DFT results

tetragonal LaPdGe2Si (space group I4mm), (100) biaxial strain, ε = +2% | HSE06 (remark: without LO-TO splitting) | highest optical phonon frequency at Γ: 325 cm^-1
hexagonal BaGa2Sn3 (space group P6/mmm) | SevenNet-0 (machine-learned potential) | bulk modulus: 38 GPa
GaO (space group Immm), +4.5% biaxial strain in the (001) plane, other dimensions held | HSE06 | calculated E_gap: 2.32 eV
tetragonal MnCuZn6 (space group P4/mmm), (001) biaxial strain, ε = -2% | r²SCAN | a: 3.881 Å | cell length c: 7.199 Å | density: 7.820 g/cm3 | mean nearest-neighbour distance: 2.631 Å | shortest Zn nearest-neighbour distance: 2.615 Å | maximum first-shell bond length around zinc: 2.745 Å
orthorhombic CoNiB2 (space group Amm2), at 8 GPa | HSE06 | average DOS within approximately ±0.2 eV of the Fermi level: 0.312 states/eV per atom | average Fermi velocity: 5.251 10⁵ m/s
tetragonal CeOsSi3 (space group I4mm) | revTPSS | cell volume per atom: 17.2 A^3/atom
B4PAsSb2 (space group R3m) | PBEsol | directionally averaged hole effective mass (harmonic mean): 0.236 m0 | Voigt–Reuss–Hill shear modulus: 104.9 GPa | polycrystalline Young's modulus (Hill): 245.3 GPa | single-crystal elastic constant C11: 269.7 GPa | single-crystal elastic constant C12: 53.33 GPa
trigonal MgCdZnO3 (space group P-3m1), -3% uniaxial deformation along [0001] | r²SCAN (remark: without LO-TO splitting) | highest optical phonon frequency at Γ: 616 cm^-1
monoclinic Cd6S5Te (space group Cm) | Stillinger-Weber (force field) (remark: without LO-TO splitting) | highest optical phonon frequency at Γ: 374 cm^-1
tetragonal LaP2O4I (space group P4/mmm) | LDA | formation enthalpy: -1.84 eV/atom
cubic HfZnNiAl (space group F-43m) | r²SCAN | cell volume per atom: 14.7 A^3/atom
tetragonal Pd3Cd2 (space group I4/mmm) | vdW-DF-C09 | average DOS within approximately ±0.2 eV of the Fermi level: 0.301 states/eV per atom
rock-salt SnTe (space group Fm-3m), +3% uniaxial strain along [110], other dimensions held | PBEsol (remark: doubtful: the k-mesh, or the interpolation on it, may be too coarse; without LO-TO splitting) | highest optical phonon frequency at Γ: 24 cm^-1 [experimental value: unstrained SnTe (rock salt, Fm-3m): zone-centre TO phonon 3.2 meV (4 K)]
trigonal InAl5P4As2 (space group P3m1), in the unit cell of InAl5P4Sb2 | PBEsol (remark: without LO-TO splitting) | highest optical phonon frequency at Γ: 421 cm^-1
Cd6TiO8 (space group Fm-3m) | MS0 | cell volume per atom: 13.7 A^3/atom
trigonal Al3PAs2 (space group P3m1), at 1.5 GPa | HLE17 | calculated E_gap: 2.48 eV